Computed values

compound; space group; system; method; remark; result
Ir(111)-(2×2) with 0.25 ML of O in fcc sites; -; "Br atom (bonded to Ti, and to Ir of the surface; one of 3 alike) of intact adsorbed TiBr4, surface coverage 0.98 nm⁻²"; r2SCAN on r2SCAN+rVV10 geometries; "at best metastable, as a reacted form is lower; a bond of the surface opens"; "atoms-in-molecules (AIM) charge on Br in the ground state -0.38 e; Br Bader charge (core-hole state, incl. hole charge) 0.06 e; ΔN_Bader of the adsorbate (core-hole state minus ground state, overestimates charge transfer) 0.64; spread of the Br 3d5/2 initial-state shifts across like atoms (highest minus lowest) 0.34 eV"
adsorbate-free Mo (110) facet; -; "Br atom (in Br4Ti; bonded to Ti, and to Mo of the surface; one of 2 alike) of reacted TiBr4 (split into Br2Ti (on Mo) and 2 × Br (on Mo)), surface coverage 0.89 nm⁻²"; r2SCAN on r2SCAN+rVV10 geometries; other products may be lower; "atoms-in-molecules (AIM) charge on Br in the ground state -0.61 e; Br Bader charge (core-hole state, incl. hole charge) -0.05 e; ΔN_Bader of the adsorbate (core-hole state minus ground state, overestimates charge transfer) 0.65"
Cu; Fm-3m, No. 225; Brᵢ center, additional low-lying site, Br in 7-fold Cu coordination, offset by 1.57 Å from the nearest unrelaxed Cu position; r2SCAN; -; "Bader charge on Br -0.46 e; V_Bader(Br) 15.8 Å3"
bare 4H-SiC(11-20); -; Br atom (bonded to Si of the surface) of reacted HBr (split into Br (on Si) and H (on C)), coverage 0.93 per nm²; r2SCAN on r2SCAN+rVV10 geometries; other products may be lower; "atoms-in-molecules (AIM) charge on Br in the ground state -0.71 e; Br Bader charge (core-hole state, incl. hole charge) 0.03 e; ΔN_Bader of the adsorbate (core-hole state minus ground state, overestimates charge transfer) 0.26"
Pd; Fm-3m, No. 225; bromine hopping between interstitial positions, highest-energy transition state of 3D migration, Br neighboring 6 Pd, host Pd off-site; r2SCAN; run without spin, though r2SCAN would give the crystal moments; "Bader charge on Br -0.02 e; V_Bader(Br) 14.2 Å3"
Ni₂Si; Pnma, No. 62; bromine hopping between interstitial positions, Br on a Si site with the Si atom pushed out at rest, highest saddle for 3D diffusion, Br coordinated by 7 Ni and 2 Si, host Si and Ni displaced from lattice sites; r2SCAN; -; "Bader charge on Br -0.46 e; V_Bader(Br) 15.4 Å3"
hydroxylated α-Al2O3(0001), with 5.1 terminal OH and 5.1 bridging OH per nm²; -; "Br atom (bonded to Al of the surface; accepting an H bond from O) of reacted HBr (split into Br (on Al) and H (on O)), coverage 0.73 per nm²"; r2SCAN on r2SCAN+rVV10 geometries; other products may be lower; "atoms-in-molecules (AIM) charge on Br in the ground state -0.76 e; Br Bader charge (core-hole state, incl. hole charge) 0.04 e; ΔN_Bader of the adsorbate (core-hole state minus ground state, overestimates charge transfer) 0.20"